Calculated properties

- Zr₂ScN₃ (space group Immm): r2SCAN meta-GGA ΔHf -2.05 eV atom⁻¹
- Cu₂Ac₃Si₄ (space group C2/m): r2SCAN meta-GGA ΔHf -0.68 eV atom⁻¹